Calculated properties

Calculations on Cd4MgSe5 (space group #160) with r2SCAN with spin–orbit coupling yield a relaxation-time-normalized electrical conductivity of the undoped crystal parallel to the a axis at 900 K of 0.0027 ×10¹⁸ per Ω m s and an intrinsic σ/τ along c at 900 K of 0.0022 ×10¹⁸ per Ω m s.